Computed values

When cubic Ba3BiO (space group Pm-3m, no. 221) is calculated with DFT (r2SCAN), the crystallographic density Dx is 6.558 g cm⁻³, the mean nearest-neighbour (NN) spacing is 2.947 Å, the a is 5.443 Å and the avg. NN distance at the Bi site (12 neighbors) is 3.849 Å.

We ran BLYP on cubic Ta3W (space group Pm-3n, no. 223) and found that its calculated bandgap is 0.00 eV.

When FeNiCu2 (space group I-4m2) is calculated with DFT (r2SCAN), the calculated bandgap is 0.00 eV.

We ran DFT (PBEsol) on trigonal ordered MgS0.5Te0.5 (space group P3m1, no. 156) (-2% uniaxial strain parallel to [0001]) (remark: without LO-TO splitting) and found that its highest Γ-point phonon frequency is 365 cm-1.

When trigonal TiMoS2Te2 (space group P3m1, no. 156) (under +3% shear between [11-20] and [0001]) is calculated with rVV10 (remark: without LO-TO splitting), the highest Γ-point phonon frequency is 374 cm-1.

We ran hybrid DFT (HSE06) on rhombohedral AuInS2 (space group R-3m, no. 166) and found that its calculated direct gap Eg,dir is 2.078 eV.

We ran DFT (LDA) on monoclinic magnesium metagermanate (space group P2_1/m, no. 11) (remark: doubtful: it includes the strain energy of another functional's geometry) and found that its energy difference ΔE with respect to the R-3 phase is 117.5 meV atom⁻¹.

When hexagonal ScZrAg4Ga2 (space group P-6m2, no. 187) (in the ScZrPd4Ga2 lattice) is calculated with DFT (r2SCAN), the density of states within about 0.2 eV of the Fermi energy is 0.425 states/eV per atom.

We ran hybrid DFT (HSE06) on rhombohedral W4Rh (space group R-3m, no. 166) (in the Nb4Rh lattice) and found that its calculated bandgap is 0.00 eV.

We ran PET-MAD-S 1.6 (machine-learned potential) on Hg2Mg3S2Te3 (space group Imm2) and found that its lowest optical-branch frequency at the BZ center (negative for an imaginary mode) is 19.07 cm-1.

When tetragonal In3P2Bi (space group I-4m2, no. 119) is calculated with DFT (r2SCAN) (remark: without LO-TO splitting), the highest Γ-point phonon frequency is 298 cm-1.

We ran DFT (r2SCAN) on Al2PSb (space group P3m1) (-1.5% uniaxial strain along [11-20]) (remark: without LO-TO splitting) and found that its highest Γ-point phonon frequency is 420 cm-1.